Calculated properties

Au5Sn (space group R32), Bi substituting for Sn, 1 in 4 / PBE / lattice parameter along the a axis 5.208 Å / unit-cell edge length c 14.77 Å / avg. dopant–NN distance (12 neighbors) 3.062 Å / per-atom volume change ΔV/V0 1.220 %
GeSi11 (space group P3m1) / PBEsol / lattice parameter along the a axis 3.844 Å / unit-cell edge length c 19.06 Å
hcp Os, Ir_Os center, 1 out of 36 / PBE / lattice parameter along the a axis 2.754 Å / unit-cell edge length c 4.349 Å / avg. dopant–NN distance (12 neighbors) 2.732 Å / per-atom volume change ΔV/V0 0.026 %
Cd2SSe (space group R3m), P_S center, 1 out of 7 / PBEsol / lattice parameter along the a axis 4.206 Å / unit-cell edge length c 20.59 Å / avg. dopant–NN distance (4 neighbors) 2.488 Å / per-atom volume change ΔV/V0 -0.001 %
Co2GaAl2 (space group P3m1), Zn_Al center (6-fold site), 1 out of 12 / PBEsol / lattice parameter along the a axis 3.981 Å / unit-cell edge length c 4.823 Å / avg. dopant–NN distance (6 neighbors) 2.401 Å / per-atom volume change ΔV/V0 -0.022 %
Nb3CP2 (space group R32), As_P center, 1 out of 8 / PBEsol / lattice parameter along the a axis 5.627 Å / unit-cell edge length c 9.434 Å / avg. dopant–NN distance (6 neighbors) 2.525 Å / per-atom volume change ΔV/V0 0.911 %
InGaAlN3 (space group P3m1) / PBE / lattice parameter along the a axis 3.292 Å / unit-cell edge length c 8.160 Å / crystallographic density Dx 5.498 g/cc / mean NN distance 1.967 Å / shortest interatomic distance 1.870 Å
HfZr3O8 (space group Pmm2), Sc_Zr center (site 2 of 2), 1 out of 6 / PBEsol / lattice parameter along the a axis 3.587 Å / cell length b 7.188 Å / unit-cell edge length c 5.116 Å / avg. dopant–NN distance (4 neighbors) 2.090 Å / per-atom volume change ΔV/V0 -0.246 %
WGeSi (space group I4mm), Ga_Ge center, 1 out of 9 / PBEsol / lattice parameter along the a axis 3.254 Å / unit-cell edge length c 8.036 Å / avg. dopant–NN distance (10 neighbors) 2.675 Å / per-atom volume change ΔV/V0 0.063 %
Ru₂Th (space group I4₁/amd, #141), barium dopant on a thorium site, under +1% of biaxial strain in the (001) plane, 25% Ba / PBEsol / lattice parameter along the a axis 5.406 Å / unit-cell edge length c 7.541 Å / avg. dopant–NN distance (16 neighbors) 3.226 Å / per-atom volume change ΔV/V0 1.470 %
HfS2 (space group P63/mmc) / rev-vdW-DF2 / lattice parameter along the a axis 3.513 Å / unit-cell edge length c 12.33 Å / crystallographic density Dx 6.114 g/cc / mean NN distance 2.562 Å / average layer spacing d_avg 6.165 Å [experiment: HfS2 (hexagonal, P-3m1): density = 6.03 g/cm³ (theoretical density)]
BaTaO3 (space group Pm-3m), Lu_Ba center, 1 out of 8 / PBE / lattice parameter along the a axis 4.126 Å / avg. dopant–NN distance (12 neighbors) 2.819 Å / per-atom volume change ΔV/V0 -0.218 %
Zr2Ti2Mg3Cd (space group I4mm) / PBEsol / lattice parameter along the a axis 4.189 Å / unit-cell edge length c 18.44 Å
PtSTe (space group P3m1), As_S center, 1 out of 9 / PBE+D3(BJ) / lattice parameter along the a axis 3.843 Å / unit-cell edge length c 4.748 Å / avg. dopant–NN distance (3 neighbors) 2.548 Å / per-atom volume change ΔV/V0 0.748 %
HfGeO4 (space group Cmmm) / PBE / lattice parameter along the a axis 6.564 Å / cell length b 6.700 Å / unit-cell edge length c 3.074 Å
ZrTiSi2 (space group P21/m), Zn substituting for Si (next to 2 Si, 4 Ti and 3 Zr), under +1% of biaxial strain in the (100) plane (on the ordered crystal's own axes), 12.5% Zn / PBE / lattice parameter along the a axis 5.193 Å / cell length b 3.761 Å / unit-cell edge length c 6.879 Å / avg. dopant–NN distance (9 neighbors) 2.717 Å / per-atom volume change ΔV/V0 0.724 %